compound	symmetry	system	functional	remark	result
BaSrRh2O6	P3m1, no. 156	+2.4% biaxial strain in the (0001) plane	r2SCAN-L	-	volume per atom 14.7 Å3/atom
MoNbC2	P-6m2, no. 187	at 5 GPa	GGA-PBEsol	-	average DOS within approximately ±0.2 eV of the Fermi level 0.407 states/eV per atom; ⟨vF⟩ 4.361 10⁵ m/s
SrLaPt2P2	P-3m1, no. 164	+1% biaxial strain in the (0001) plane	HSE06 hybrid DFT	-	computed E_gap 0.00 eV
Cd2SSe	P3m1, no. 156	-	r2SCAN meta-GGA	-	conduction-band effective mass 0.12 m0
FeCoPt	Pnma, no. 62	on the lattice of FeCoNi	PET-OMat-S (machine-learned potential)	-	modulus of rigidity (Hill average) 165.3 GPa; E_Hill 442.5 GPa; ν_VRH 0.339; longitudinal wave velocity of the polycrystalline aggregate 6.491 km/s; aggregate shear-wave velocity VS 3.206 km/s; Debye temperature from elastic constants 486.8 K
CaSc2TiP4	P2/m	-	GGA-PBEsol	-	volume per atom 18.3 Å3/atom
Mg2Zn2S3Se	Cmm2, no. 35	-	GGA-PBEsol	-	modulus of rigidity (Hill average) 23.05 GPa; E_Hill 61.78 GPa; ν_VRH 0.340; longitudinal wave velocity of the polycrystalline aggregate 5.293 km/s; aggregate shear-wave velocity VS 2.604 km/s
InAl7As7Bi	Cm, no. 8	-	HSE06 hybrid DFT	-	computed direct band gap 1.446 eV
MoSi2-type Cr2Al	-	-	DFT-LDA	-	average DOS within approximately ±0.2 eV of the Fermi level 0.874 states/eV per atom; ⟨vF⟩ 2.695 10⁵ m/s
Pt7Ni	Fm-3m	-2% uniaxial strain along [111]	EAM (force field)	-	volume per atom 14.4 Å3/atom
EuAuZn2Ge	I4mm, no. 107	-	PET-OMat-S (machine-learned potential)	without LO-TO splitting	highest Γ-point phonon frequency 187 cm⁻¹
UPSe	P4/nmm, no. 129	-	HSE06 hybrid DFT	-	E_f -1.47 eV/atom
Cr5NiSe8	P2/m, no. 10	on the lattice of Cr5NiS8	HSE06 hybrid DFT	doubtful	maximum site-projected spin moment 3.313 μ_B
NpPd2Si2	I4/mmm, no. 139	+3.6% biaxial strain in the (110) plane	r2SCAN meta-GGA	not the ground state	net magnetic moment μ 0.81 μB per atom
LaAgBiF	P4/nmm, no. 129	-	PET-MAD-S 1.6 (machine-learned potential)	-	modulus of rigidity (Hill average) 27.79 GPa; E_Hill 73.55 GPa; stiffness matrix element C11 122.6 GPa; stiffness matrix element C12 53.41 GPa; stiffness matrix element C13 59.44 GPa; stiffness matrix element C33 67.67 GPa
Ti5Mo4	P-3m1, no. 164	-1.2% biaxial strain in the (10-10) plane	MS-B86bl	-	average DOS within approximately ±0.2 eV of the Fermi level 1.117 states/eV per atom